{"formula": "aqueous [Pt(OH)4(H2O)2]", "case": "octahedral, singlet", "xc": "B3LYP-D4/C-PCM with 12 explicit outer waters", "mean Pt–OH bond distance [Å]": 2.004, "average platinum–water bond length [Å]": 2.076, "mean H-bond count with outer waters (solute as donor)": 6.3, "mean number of H-bonds accepted by the solute from the outer waters": 8.3}